{"formula": "4H-silicon carbide", "case": "Bi_Si center, 4H structure, h site of the Si sublattice, defect charge +1, 1 × 10^20 defects per cm³, scattering by free carriers omitted, mean over directions", "xc": "PBEsol (partly with r²SCAN force constants) + T-matrix and Boltzmann transport", "remark": "the same calculation in r2SCAN missed its lab check on dopants that give free carriers; the defect's scattering is probably a little low; from a small supercell, whose images affect the defect strongly", "phonon thermal conductivity at 300 K with mean free paths limited to 20 nm by boundary scattering [W/m·K]": 25.3, "phonon thermal conductivity at 300 K with mean free paths limited to 100 nm by boundary scattering [W/m·K]": 53.8, "phonon thermal conductivity at 300 K with mean free paths limited to 1000 nm by boundary scattering [W/m·K]": 81.6}